ZnTiNb2O8 [P2], neutral antisite titanium on the niobium sublattice (6-fold site), 24-atom simulation cell, with respect to the elemental phases by AM05 (remark: doubtful: it includes the strain energy of another functional's geometry) → formation energy 1.4 eV
Mg2Pd5Al(100) surface [Pbam], 10.8 Å thick layer by HISS → workfunction 4.1 eV
Co3Pt3Ni(11-20) surface [R3m], 6.6 Å thick layer by PBEsol → magnetic moment per atom 1.1 Bohr magnetons per atom
tricopper silicide (Cu3Si) [C2/m] by vdW-DF3-opt2 → DOS within ~0.4 eV of E_F 0.308 states/eV per atom
BaSrCa6Se8 [Imm2] by HSE06 → calculated density 4.022 g/cm3, average distance from each atom to its closest neighbor 2.972 Å, cell parameter a 6.113 Å, b-axis length 6.115 Å, length of lattice vector c 24.24 Å, average bond length from Ba to its 6 closest atoms 3.106 Å
HfTaFe4 [F-43m] by HISS → elastic stiffness constant C44 75.55 GPa, highest spin moment of any atom 3.111 Bohr magnetons, Poisson's ratio ν_H in the Hill approximation 0.274
lithium monoarsenide (LiAs) [P2_1/c], (001) surface plane, 9.4 Å thick layer by LDA → γ_surf 0.4 J/m²
Ni2Ge [P-62m], neutral Ge vacancy (site 1 of 2), 27-atom cell, Ge-rich by HSE06 (remark: doubtful: it includes the strain energy of another functional's geometry) → formation energy 3.2 eV
K4SnPbSe2Te2 [Pm] by LDA → hole conductivity effective mass (directional harmonic mean) 0.540 m0
Ca3IrSn3 [P-1], neutral nitrogen interstitial defect, 28-atom simulation cell, with respect to the elemental phases by HSE06 (remark: doubtful: it includes the strain energy of another functional's geometry) → formation energy 0.7 eV
Sn2PtS6 [C2/m], sheet, 2 layers by HSE12s → valence band maximum below the vacuum level 7.1 eV
Ti2Co4Al3 [P-3m1], substitutional tin impurity at the aluminum site (14-fold site), on 1 of 12 sublattice sites by PBEsol (remark: doubtful: the average over energy may be far from the value at the Fermi level itself, and can even change the other way) → degree of spin polarisation around E_F 14.41 %
Hf6InSb [Pm-3], substitutional bismuth impurity at the antimony site, on 1 of 4 sublattice sites by PBEsol → substitution energy E_sub 0.8 eV
MnRuNiAl [F-43m], (110) surface, 4.1 Å film by HSE06 → workfunction 4.2 eV
barium zinc oxysulfide (BaZnOS) [P3m1], substitutional chlorine impurity at the oxygen site, on 1 of 9 sublattice sites by r2SCAN → cell parameter a 4.102 Å, length of lattice vector c 6.102 Å, avg. dopant–NN distance 2.373 Å, lattice volume change on a per-atom basis 3.683 %
In5Al2PAs6 [Imm2], neutral As vacancy (site 1 of 6), 28-atom cell by HSE06 → computed largest spacing between adjacent energy levels near the Fermi level 0.544 eV, computed HOMO-LUMO energy gap ΔE_HL 0.000 eV